Calculated properties

r2SCAN meta-GGA run on Pt4GeSi (Pmc2_1, No. 26) (remark: doubtful: it includes the strain energy of another functional's geometry) finished: formation energy per atom = -0.50 eV atom⁻¹
HSE06@PBE run on Pb2SbNbO6 (Amm2) finished: calculated E_gap = 1.10 eV
DFT (PBEsol) run on silicon(IV) oxide (Imma, No. 74) finished: lattice parameter a = 5.271 Å, b = 9.565 Å, length of lattice vector c = 8.937 Å, calculated density = 1.772 g/cm³, mean nearest-neighbour distance = 1.612 Å, minimum nearest-neighbour distance for Si = 1.606 Å; vs measured: SiO2 (low-tridymite): density = 2.26 g/cm³ (298 K)
r2SCAN meta-GGA run on Zr2SnSiO8 (Pmmm) finished: cell volume per atom = 11.5 Å³ per atom
DFT (PBEsol) run on Zn2SSe (R3m, No. 160) finished: cell volume per atom = 20.7 Å³ per atom
SevenNet-l3i5 (machine-learned potential) run on Al2GaP3 (P3m1, No. 156) finished: cell volume per atom = 20.8 Å³ per atom
PET-OMat-S (machine-learned potential) run on TaMoCo3Ni3 (Pm, No. 6), -0.75% equibiaxial strain in (001) finished: cell volume per atom = 11.8 Å³ per atom
DFT (PBE) run on H2NbSbO6 (R-3, No. 148) finished: calculated density = 5.690 g/cm³, mean nearest-neighbour distance = 1.569 Å, lattice parameter a = 4.680 Å, length of lattice vector c = 14.43 Å, mean first-shell distance ⟨R⟩ for the H site = 1.931 Å
LAK run on Y6ScAlN8 (P2/m) (remark: doubtful: it includes the strain energy of another functional's geometry) finished: formation energy per atom = -1.71 eV atom⁻¹
EAM (force field) run on Ni5CuAl6 (Cmmm, No. 65) finished: cell volume per atom = 13.4 Å³ per atom
DFT (PBEsol) run on MnFeNi2 (Pmmm, No. 47), (001) in-plane biaxial strain of -3.6%, no out-of-plane cell relaxation finished: DOS near EF (about ±0.4 eV) = 1.015 states/eV per atom, highest spin magnetic moment among all atomic sites = 2.434 μB, E_strain = 48.30 meV/atom, ⟨σ∥⟩ (tension positive) = -21.57 GPa
DFT-LDA run on GeSb2S4, sheet (remark: doubtful) finished: E_vac − E_CBM = 5.10 eV
rVV10 run on HfGeSi2O8 (Pmm2, No. 25) finished: cell volume per atom = 10.8 Å³ per atom
GLLB-SC run on WMoSe2Te2 (Cm, No. 8), uniaxial strain ε = +2.4% along [010] finished: harmonic average of the effective mass of holes over crystal directions = 1.370 m₀
DFT (PBE) run on Be2LaN2Cl (P-6m2, No. 187) finished: minimum optical phonon frequency ω_min at the Γ point (imaginary modes negative) = -48.66 cm-1, ε∞ (isotropic average) = 7.333, isotropically averaged refractive index n(λ → ∞) = 2.708
DFT (PBE) run on MnRhGe (Ima2, No. 46) finished: formation energy per atom = -0.35 eV atom⁻¹
DFT-LDA run on Ga5AlSb6 (Pm, No. 6) (remark: doubtful: it includes the strain energy of another functional's geometry) finished: formation energy per atom = -0.14 eV atom⁻¹
r2SCAN meta-GGA run on Rb3NbO8 (I-42m, No. 121) finished: calculated minimum direct band gap = 3.513 eV
DFT-LDA run on half-Heusler HfPtGe (F-43m) finished: elastic stiffness coefficient c44 = 88.22 GPa, ν (Hill average) = 0.332, polycrystalline P-wave velocity = 4.567 km s⁻¹, isotropic aggregate VS = 2.290 km s⁻¹, ΘD (elastic) = 288.8 K
DFT (PBEsol) run on LaY3N4 (Cmmm), +1% biaxial strain in the (001) plane (remark: doubtful: the gap is so narrow that the bands may be crossed or inverted) finished: calculated E_gap = 0.08 eV
SevenNet-l3i5 (machine-learned potential) run on AlMoCo6 (P-6m2, No. 187), +0.8% equibiaxial strain in (11-20) finished: E_strain = 1.241 meV/atom, ⟨σ∥⟩ (tension positive) = 2.187 GPa
PET-OMat-S (machine-learned potential) run on Al3BiAsSb (P3m1, No. 156) finished: bulk elastic modulus = 49 GPa
DFT (PBE) run on In2AlSbAs2 (Imm2, No. 44) finished: bulk elastic modulus = 49 GPa
DFT (PBE) run on cubic Ba2BiTaO6, (001) in-plane biaxial strain of +1.6%, no out-of-plane cell relaxation finished: mean nearest-neighbour distance = 2.263 Å, shortest Ta–X distance (X in the first shell) = 2.003 Å, distance from tantalum to the furthest atom in its first coordination sphere = 2.023 Å
r2SCAN meta-GGA run on VTi3Si2Ge2 (Pm, No. 6) finished: ⟨dNN⟩ (V site, 7-fold coordination) = 2.620 Å
r2SCAN meta-GGA run on HfZrCN (R3m, No. 160) finished: DOS near EF (about ±0.2 eV) = 0.232 states/eV per atom, mean carrier speed at the Fermi energy = 8.856 10⁵ m/s
DFT (PBEsol) run on zirconium titanate (P-4m2, No. 115), at p = 5 GPa (remark: doubtful) finished: average electron effective mass = 0.96 m₀
MACE-MPA-0+D3(BJ) (machine-learned potential) run on CuPt-type InGaP2, -0.75% equibiaxial strain in (0001) finished: E_strain = 1.185 meV/atom, ⟨σ∥⟩ (tension positive) = -1.108 GPa
HSE06@PBE run on rutile GeO2 (P42/mnm) finished: calculated E_gap = 2.96 eV; vs measured: band gap = 4.6 eV (rutile)
r2SCAN meta-GGA run on BaSrTiSnO6 (I-4, No. 82) (remark: doubtful: it includes the strain energy of another functional's geometry) finished: formation energy per atom = -2.97 eV atom⁻¹
LAK run on fluorite IrO2 (Fm-3m) (remark: doubtful: it includes the strain energy of another functional's geometry) finished: formation energy per atom = -0.60 eV atom⁻¹; vs measured: IrO2 (tetragonal, P42/mnm): formation enthalpy = -242 kJ/mol
WC run on Ti2MoPtSi4 (Pm, No. 6), +2% equibiaxial strain in (001) (remark: doubtful: the average over energy may be far from the value at the Fermi level itself, and can even change the other way) finished: DOS near EF (about ±0.2 eV) = 0.649 states/eV per atom